asymmetric 45.0° tilt grain boundary about [110], (-2 2 7)/(-5 5 3) in bcc Mo by LAK + Landauer transport (remark: the same calculation in r2SCAN missed its lab check) -> specific resistance 1.15 fΩ m², mean electron reflection probability (incident from the (-2 2 7) grain) 57.6 %, mean electron reflection probability (incident from the (-5 5 3) grain) 57.1 %, Landauer conductance per area 0.5001 ×10¹⁵ S/m²
bcc Mo(110) / one sheet of graphene / fcc Cu(111) junction, listed bottom to top, matched 7:9:9 in surface cells, largest strain 2.4%, twist angles 6° then 0° between close-packed rows of neighbouring layers, using the sheet's zigzag rows by LAK + Landauer transport (remark: the same calculation in r2SCAN missed its lab check on sharp joins of pure metals; an idealized interface) -> specific resistance 4.11 fΩ m², mean electron reflection probability (incident from the lower Mo) 82.4 %, mean electron reflection probability (incident from the upper Cu) 82.2 %, Landauer conductance per area 0.2003 ×10¹⁵ S/m²